DFT results

With Boltzmann equation in r²SCAN, we obtain for Ba6SrYb2Al6O18 (Pnnm, no. 58) a fractional contribution of intermode tunnelling to κph at T = 600 K from the phonon Boltzmann equation in r2SCAN of 62.00 % and a mean relative spectral width of the phonon modes at 600 K from Boltzmann transport theory at the r²SCAN level of 6.60 %.

With Boltzmann equation in r²SCAN, we obtain for AcVO4 (P2_1/c, no. 14) a fractional contribution of intermode tunnelling to κph at T = 600 K from the phonon Boltzmann equation in r2SCAN of 40.00 %, a ratio of maximum to minimum directional lattice thermal conductivity at 600 K from the Boltzmann transport equation with the r2SCAN functional of 1.11, a κ_lat along the lowest-conductivity axis (T = 600 K, BTE, r²SCAN) of 1.14 W/(m·K), a mean relative spectral width of the phonon modes at 600 K from Boltzmann transport theory at the r²SCAN level of 6.60 % and an average lattice thermal conductivity at 600 K (r2SCAN) of 1.2 W/(m·K).

With Boltzmann equation in r²SCAN, we obtain for Ba2La2Nd2Mg3HfTa2O18 (P2_1/c, no. 14) a fractional contribution of intermode tunnelling to κph at T = 600 K from the phonon Boltzmann equation in r2SCAN of 56.34 %, a ratio of maximum to minimum directional lattice thermal conductivity at 600 K from the Boltzmann transport equation with the r2SCAN functional of 1.13, a κ_lat along the lowest-conductivity axis (T = 600 K, BTE, r²SCAN) of 1.29 W/(m·K), a mean relative spectral width of the phonon modes at 600 K from Boltzmann transport theory at the r²SCAN level of 7.76 % and an average lattice thermal conductivity at 600 K (r2SCAN) of 1.37 W/(m·K).

With Boltzmann equation in r²SCAN, we obtain for AcTaO4 (Cmc2_1, no. 36) a fractional contribution of intermode tunnelling to κph at T = 600 K from the phonon Boltzmann equation in r2SCAN of 36.00 %, a ratio of maximum to minimum directional lattice thermal conductivity at 600 K from the Boltzmann transport equation with the r2SCAN functional of 2.67, a κ_lat along the lowest-conductivity axis (T = 600 K, BTE, r²SCAN) of 1.12 W/(m·K), a mean relative spectral width of the phonon modes at 600 K from Boltzmann transport theory at the r²SCAN level of 7.80 % and an average lattice thermal conductivity at 600 K (r2SCAN) of 1.89 W/(m·K).